DFT results

rev-vdW-DF2 gives an ordered monolayer of the carboxylic acid C12H22O2 (R-COOH → RCOO* + ½ H2, R = undec-10-enyl) on bare Ta(110) surface (5.21 molecules/nm², 2 per cell) (remark: this kind of calculation missed its lab check; such changes were mostly too negative; a carboxylate has bent over, and binds through its carbon too) a work function shift ΔΦ on coating of -0.99 eV.